Computed values

Calculations on monoclinic YSc<sub>2</sub>In<sub>2</sub>N<sub>5</sub> in C2/m with MACE-MPA-0 (machine-learned potential) yield a volume of 13 Å³ per atom. With Stillinger-Weber (force field), we obtain for rhombohedral HgZnSeTe in R3m a volume of 28 Å³ per atom. With DFT-PBE, we obtain for the (001) tetragonal iridium(IV) oxide surface in P4<sub>2</sub>/mnm (d<sub>slab</sub> = 8.0 Å) a density of states within about 0.2 eV of the Fermi level of 0.870 states/eV per atom. Calculations on monoclinic AlTaTe<sub>4</sub> in P2/m with DFT-r2SCAN (remark: doubtful: it includes the strain energy of another functional's geometry) yield a formation energy of -0.3 eV per atom. With DFT (LDA), we obtain for the (110) surface of BSbO4 in I41/amd (8.9 Å film) (remark: doubtful: it includes the strain energy of another functional's geometry) a surface energy of 1.6 J/m². Experimentally, VO2 (P21/c) has a work function of 4.81 eV. With DFT (LDA), we obtain for the (100) rutile vanadium(IV) oxide surface in P4<sub>2</sub>/mnm (d<sub>slab</sub> = 11.3 Å) (remark: doubtful) a work function of 6.1 eV. Experimentally, unstrained NiCl2 (R-3m) has a = 3.47 Å. Calculations on CdCl2-type nickelous chloride (with -4.5% equibiaxial strain applied parallel to (0001)) with PBE+D3(BJ) yield a lattice constant a of 3.293 Å and a lattice constant c of 17.61 Å. Calculations on monoclinic SnGe<sub>4</sub>Se<sub>2</sub>Te<sub>3</sub> in Cm with DFT-PBEsol yield a volume of 25 Å³ per atom. With DFT-PBEsol, we obtain for rhombohedral scandium orthoaluminate in R3c a formation energy of -3.4 eV per atom. With DFT-PBE, we obtain for a Ga substitutional on Sn in β-tritin tetranitride (substituted fraction x = 1/12) (remark: doubtful: the cell isn't fully relaxed) a net spin moment of the cell of 0.634 μB and a largest spin moment on one atom of 0.179 μB. Calculations on Ti substituting for Sc in La3ScGe3 in P-6m2 (1 in 4) with DFT-r2SCAN yield a density of states within about 0.4 eV of the Fermi level of 0.493 states/eV per atom, a spin polarisation near the Fermi level of 17.99 %, a net spin moment of the cell of 2.151 μB and a largest spin moment on one atom of 1.197 μB. Calculations on the (11-20) surface of In2CTe in R3m (4.0 Å film) with DFT-PBE yield an electron affinity of 4.0 eV.